Computed values

1. a-InGaZnO$_{4}$ cooled at a rate of 270 × 10¹² K/s, O atom (bonded to 1 In, 1 Ga and 1 Zn; 3.59 Å from the defect) at an O vacancy holding one H (charge -1; as H on metal; the missing O was bonded to 1 In, 1 Ga and 2 Zn; nearest metals Ga at 1.9 Å, Zn at 2.4 Å, Zn at 2.5 Å, In at 2.9 Å and Ga at 3.4 Å): LAK on r2SCAN geometries (remark: such values missed their lab check; a learned potential made the glass; it may ionize in a larger cell; metals trap two of the electrons, and in HSE06 such forms are almost never as stable as charge +1) C_Q(¹⁷O) -4.30 MHz